First-principles data

## B solute at the Σ9 (114)[1-10] STGB in bcc Mo, interstitial site, solute coverage 1.19 atoms/nm²
r2SCAN results
shortest B-Mo distance: 2.25 Å
Bader charge of the B solute: -1.12 e
expansion normal to the boundary, relative to the clean one: 0.06 Å